Computed values

| Crystal | Symmetry | Method | Remark | Result |
|---|---|---|---|---|
| Pd2Si(0001) (P-62m)/WS2(0001) (P6_3/mmc) stack | - | r2SCAN+rVV10 | this method failed a lab check: work of separation | interfacial work of separation 1.02 J m⁻² |
| Ca3GeO(011) (Imma)/MoSe2(0001) (P6_3/mmc) junction, lattice match 2 | - | r2SCAN+rVV10 with HSE06 band edges | - | valence-band edge of the film above that of the substrate 1.11 eV; conduction-band edge of the film above that of the substrate 0.315 eV |
| NiBr2 in bilayer form | - | r2SCAN+rVV10 | this method failed a lab check: normal stiffness | normal stiffness K_n 47.0 GPa/nm |
| LiCoO2(10-14) (R-3m)/Si(110) (Fd-3m) junction, lattice match 2 | - | r2SCAN+rVV10 with HSE06 band edges | - | valence-band edge of the film above that of the substrate -2.11 eV; conduction-band edge of the film above that of the substrate 1.02 eV |
| interface of β-Ga2O3 with β-(Al0.125Ga0.875)2O3 (substrate: β-Ga2O3(001)) | - | a dielectric-dependent hybrid + SOC | this method failed a lab check: barrier for holes | valence-band edge of the first layer above that of the second layer 0.0136 eV |
| P-3m1 CaMg2Bi2(0001) on R-3 ZnPtF6(01-12) | - | r2SCAN+rVV10 | - | interfacial work of separation 1.68 J m⁻²; shortest interatomic distance across the interface 1.86 Å; interfacial dipole energy -2.89 eV |
| I4/mmm In(001) on P4/nmm HfSiS(001) | - | r2SCAN+rVV10 | - | interfacial work of separation 0.448 J m⁻²; shortest interatomic distance across the interface 2.95 Å; Φ(film) − Φ(substrate) -0.698 eV |
| Ba4Te2I3 | #71 | DFT (r2SCAN) | - | density ρ 4.58 g/cc; energy relative to competing phases 9 meV per atom; crystal binding energy relative to isolated atoms 3.82 eV per atom; electronic DOS g(E_F) 0.34 per eV per atom |
| tantalum gallium silicide (Ta4GaSi) | #124 | DFT (r2SCAN) | - | G 127 GPa; Young's modulus E 318 GPa |
| GaSb(110) (F-43m)/CaPtO3(110) (Cmcm) stack | - | r2SCAN+rVV10 | - | interfacial work of separation 1.97 J m⁻²; shortest interatomic distance across the interface 1.85 Å; interfacial dipole energy -0.787 eV |
| ZnO(10-10) (P6_3mc)/SiO2(10-10) (P3_221) junction | - | r2SCAN+rVV10 with HSE06 band edges | - | valence-band edge of the film above that of the substrate 1.45 eV; conduction-band edge of the film above that of the substrate -3.89 eV |
| Pm-3m ScAl3(111) on R-3m YOF(0001) | - | r2SCAN+rVV10 | this method failed a lab check: work of separation | interfacial work of separation 0.441 J m⁻² |